DFT results

## anatase TiO2(001) hydroxylated to 4.7 terminal OH groups/nm², surface O atom (bonded to 2 Ti, and to Si of the adsorbate; 0.7 Å below the adsorbate-free surface's top heavy atom) beside intact adsorbed SiCl4, surface coverage 0.78 nm⁻²
r2SCAN ΔSCF on r2SCAN+rVV10 geometries results
remark: its lab check passed, but had no case like this; the real surface's full reconstruction is left out
O 1s core-level binding energy (CLBE, from the surface's pre-adsorption vacuum level, aligned to one measured peak): 536.85 eV
O 1s binding energy shift relative to the substrate peak: 1.19 eV
initial-state O 1s chemical shift referenced to the substrate signal: 0.40 eV
relaxation contribution to the O 1s chemical shift with respect to the substrate peak: 0.79 eV

## rutile SnO2 (space group P42/mnm), C on O's site, charge +3, spin 1/2, about C1 symmetry
PBEsol on HSE06 geometries results
remark: this charge is never the stable one; a lower, rearranged state exists
summed spin population Σρ(C): 0.41 electrons
summed spin population Σρ(O): 0.44 electrons
summed spin population Σρ(Sn): 0.15 electrons

## N2H4(ads) → NH2NH(ads) + H(ads) on Ru(0001) at a CO precoverage of 9.8 nm⁻², simulation cell of 1.02 nm² in the surface plane
optB88-vdW//rev-vdW-DF2 results
remark: not checked against measurements
reaction energy at infinite separation of the adsorbed species: -0.42 eV

## Al3Ir (space group P6_3/mmc), Na3As-type phase, under pure shear stress on (0001) along [-12-10]
PBEsol results
remark: past the first instability in r2SCAN
Cauchy shear stress τ under 21% shear deformation: 8.74 GPa
Cauchy shear stress τ under 24.5% shear deformation: 9.15 GPa
Cauchy shear stress τ under 28% shear deformation: 9.59 GPa
Cauchy shear stress τ under 31.5% shear deformation: 9.49 GPa
Cauchy shear stress τ under 35% shear deformation: 8.76 GPa